Within PBE, orthorhombic Ru<sub>3</sub>Sr<sub>2</sub>BaO<sub>9</sub> (space group Cmmm, No. 65) (-1.5% isotropic strain within the (100) plane) is found to have a density of states within about 0.4 eV of the Fermi level of 0.564 states/eV per atom, a spin polarisation near the Fermi level of -3.08 %, an energy relative to the unstrained cell of 5.654 meV/atom and a mean in-plane stress, positive in tension of -4.403 GPa.
rhombohedral PdO<sub>8</sub>ICl (space group R3, No. 146) (lattice fixed to that of NiO<sub>8</sub>ICl) was studied in rVV10 (remark: doubtful), where its density of states within about 0.4 eV of the Fermi level equals 0.468 states/eV per atom.
Within PBEsol, orthorhombic Ni<sub>8</sub>CoFe<sub>2</sub>Mn (space group Pmm2, No. 25) (+1.6% isotropic strain within the (010) plane) is found to have a density of states within about 0.4 eV of the Fermi level of 0.868 states/eV per atom, a spin polarisation near the Fermi level of -40.71 % and a largest spin moment on one atom of 3.198 μB.
Within LAK, orthorhombic Nb<sub>5</sub>Hf<sub>3</sub>C<sub>2</sub>N<sub>6</sub> (space group Amm2, No. 38) is found to have a density of states within about 0.4 eV of the Fermi level of 0.308 states/eV per atom.
δ3-molybdenum mononitride (+2% isotropic strain within the (0001) plane) was studied in PW91 (remark: doubtful: the average over energy may be far from the value at the Fermi level itself, and can even change the other way), where its density of states within about 0.4 eV of the Fermi level equals 0.396 states/eV per atom.
Within LDA, monoclinic ordered Sn<sub>0.5</sub>Si<sub>4.5</sub>C (space group Cm, No. 8) (uniaxial strain ε = -2% along [010]) is found to have a density of states within about 0.4 eV of the Fermi level of 0.149 states/eV per atom and a uniaxial stress, positive in tension of -2.613 GPa.
W2GeSi3 (space group Pm) (-1.5% uniaxial strain along [001]) was studied in LDA, where its density of states within about 0.4 eV of the Fermi level equals 0.159 states/eV per atom.
Na2PF (space group P3) (+1.5% uniaxial strain along [0001], other dimensions held) was studied in PBEsol, where its density of states within about 0.4 eV of the Fermi level equals 0.390 states/eV per atom, its energy relative to the unstrained cell equals 0.592 meV/atom and its uniaxial stress, positive in tension equals 0.877 GPa.
Within vdW-DF-cx, orthorhombic Mo<sub>2</sub>WTaSe<sub>8</sub> (space group Pmm2, No. 25) (+0.75% isotropic strain within the (010) plane) is found to have a density of states within about 0.4 eV of the Fermi level of 0.240 states/eV per atom.
Within PBEsol, monoclinic CrMo<sub>3</sub>N<sub>4</sub> (space group C2/m, No. 12) (under 10 GPa) is found to have a density of states within about 0.4 eV of the Fermi level of 0.524 states/eV per atom.
trigonal TaW<sub>3</sub>S<sub>5</sub>Se<sub>3</sub> (space group P3m1, No. 156) was studied in r2SCAN, where its density of states within about 0.4 eV of the Fermi level equals 0.209 states/eV per atom.
Pt2Si (space group Pnma) was studied in LDA, where its density of states within about 0.4 eV of the Fermi level equals 0.161 states/eV per atom.
Within revPBE, rock-salt copper monoxide is found to have a density of states within about 0.4 eV of the Fermi level of 0.729 states/eV per atom.
Within PBE, monoclinic Si<sub>11</sub>C (space group Cm, No. 8) ([010]–[001] shear strain: +4.5%) is found to have a density of states within about 0.4 eV of the Fermi level of 0.081 states/eV per atom.
Within r²SCAN+D3(BJ), monoclinic ReMoS<sub>4</sub> (space group C2/m, No. 12) (uniaxial strain ε = +2% along [001]) is found to have a density of states within about 0.4 eV of the Fermi level of 0.404 states/eV per atom, an energy relative to the unstrained cell of 3.122 meV/atom and a uniaxial stress, positive in tension of 2.738 GPa.
trigonal Pt<sub>5</sub>SSe<sub>5</sub>Te<sub>4</sub> (space group P3m1, No. 156) (-1% isotropic strain within the (0001) plane) was studied in LDA, where its density of states within about 0.4 eV of the Fermi level equals 0.330 states/eV per atom.
Within rev-vdW-DF2, trigonal GeGa<sub>4</sub>Te<sub>7</sub> (space group P-3m1, No. 164) is found to have a density of states within about 0.4 eV of the Fermi level of 0.454 states/eV per atom.
Within revPBE, trigonal Mo<sub>7</sub>NbN<sub>8</sub> (space group P3m1, No. 156) is found to have a density of states within about 0.4 eV of the Fermi level of 0.444 states/eV per atom.
Within SCAN, monoclinic ordered Nb<sub>0.25</sub>Ta<sub>0.75</sub>O<sub>2</sub> (space group C2/m, No. 12) (remark: doubtful: the average over energy may be far from the value at the Fermi level itself, and can even change the other way) is found to have a density of states within about 0.4 eV of the Fermi level of 0.378 states/eV per atom.
Within LDA, trigonal Al<sub>2</sub>TaZr (space group P3m1, No. 156) (lattice fixed to that of TiTaAl<sub>2</sub>) is found to have a density of states within about 0.4 eV of the Fermi level of 0.769 states/eV per atom.
hexagonal ReMoW<sub>2</sub>S<sub>8</sub> (space group P-6m2, No. 187) was studied in GFN1-xTB (tight binding) (remark: doubtful: it relaxed to a cell whose proportions differ from the given one's by over 8%), where its density of states within about 0.4 eV of the Fermi level equals 0.221 states/eV per atom.
Within r2SCAN, cubic molybdenum(IV) oxide (space group Fd-3m, No. 227) (lattice fixed to that of MnO<sub>2</sub>) is found to have a density of states within about 0.4 eV of the Fermi level of 0.552 states/eV per atom.
TiNbO4 (space group Pca21) (-1.2% biaxial strain in the (100) plane) was studied in PBEsol (remark: doubtful), where its density of states within about 0.4 eV of the Fermi level equals 0.523 states/eV per atom and its spin polarisation near the Fermi level equals 33.90 %.
Within PBE, orthorhombic FeAuOTe (space group Cmme, No. 67) (-0.75% isotropic strain within the (001) plane) (remark: doubtful: the average over energy may be far from the value at the Fermi level itself, and can even change the other way) is found to have a density of states within about 0.4 eV of the Fermi level of 0.723 states/eV per atom.